First-principles data

When K3LiSi4 (Pnma, orthorhombic) (temperature: 300) is calculated with r²SCAN, the lattice thermal conductivity along [001] at 300 K obtained by solving the BTE with r2SCAN force constants is 0.54 W m-1 K-1.
We ran r²SCAN on SiC7 (P-43m, cubic) (temperature: 300, grain: 20) and found that its lattice thermal conductivity along [001] at 300 K obtained by solving the BTE with r2SCAN force constants is 269.71 W m-1 K-1.
When trigonal yttrium oxide fluoride (temperature: 300) is calculated with r²SCAN, the lattice thermal conductivity along [001] at 300 K obtained by solving the BTE with r2SCAN force constants is 5.84 W m-1 K-1.
When Sc2TiO5 (Cm, monoclinic) (temperature: 300) is calculated with r²SCAN, the lattice thermal conductivity along [001] at 300 K obtained by solving the BTE with r2SCAN force constants is 8.28 W m-1 K-1.
When BaGe2As2 (P4_2mc, tetragonal) (temperature: 300) is calculated with r²SCAN, the lattice thermal conductivity along [001] at 300 K obtained by solving the BTE with r2SCAN force constants is 1.54 W m-1 K-1.
When ZrSnO4 (Pmn21) (temperature: 300, grain: 20) is calculated with r²SCAN, the lattice thermal conductivity along [001] at 300 K obtained by solving the BTE with r2SCAN force constants is 20.54 W m-1 K-1.
When K6Mg3As4S12 (I-43d, cubic) (temperature: 300) is calculated with r²SCAN, the lattice thermal conductivity along [001] at 300 K obtained by solving the BTE with r2SCAN force constants is 0.37 W m-1 K-1.
We ran r²SCAN+rVV10 on AuSi2P3 (Cc, monoclinic) (temperature: 300) and found that its lattice thermal conductivity along [001] at 300 K obtained by solving the BTE with r2SCAN force constants is 7.27 W m-1 K-1.
When GaPON2 (C2/m, monoclinic) (temperature: 300, grain: 20) is calculated with r²SCAN, the lattice thermal conductivity along [001] at 300 K obtained by solving the BTE with r2SCAN force constants is 27.39 W m-1 K-1.
When CdSb2 (Pna2_1, orthorhombic) (temperature: 300) is calculated with r²SCAN, the lattice thermal conductivity along [001] at 300 K obtained by solving the BTE with r2SCAN force constants is 3.54 W m-1 K-1.
We ran r²SCAN on calcite-type AlBO3 (R-3c) (temperature: 300) and found that its lattice thermal conductivity along [001] at 300 K obtained by solving the BTE with r2SCAN force constants is 42.52 W m-1 K-1.
When HfSnO4 (P-42_1m, tetragonal) (temperature: 300) is calculated with r²SCAN, the lattice thermal conductivity along [001] at 300 K obtained by solving the BTE with r2SCAN force constants is 25.54 W m-1 K-1.
When BeSiPON3 (P21/m) (temperature: 300, grain: 20) is calculated with r²SCAN, the lattice thermal conductivity along [001] at 300 K obtained by solving the BTE with r2SCAN force constants is 71.94 W m-1 K-1.
We ran r²SCAN on zinc(II) oxide (temperature: 300) and found that its lattice thermal conductivity along [001] at 300 K obtained by solving the BTE with r2SCAN force constants is 53.00 W m-1 K-1 and its r2SCAN lattice thermal conductivity to linear CTE ratio κL/α at 300 K is 11.61 MW/m. Experimentally, it has a thermal conductivity of 54 W/(m K) (single crystal, along c, 300 K).
When CsInSe2 (C2/c) (temperature: 300) is calculated with r²SCAN+rVV10, the lattice thermal conductivity along [001] at 300 K obtained by solving the BTE with r2SCAN force constants is 0.28 W m-1 K-1.
When orthorhombic zinc silicon nitride (Pna2_1, orthorhombic) (temperature: 300, grain: 20) is calculated with r²SCAN, the lattice thermal conductivity along [001] at 300 K obtained by solving the BTE with r2SCAN force constants is 59.89 W m-1 K-1.